compound; space group; functional; calculated band-gap energy [eV]
Pd2GeSi; Pmn21; vdW-DF-cx; 0.00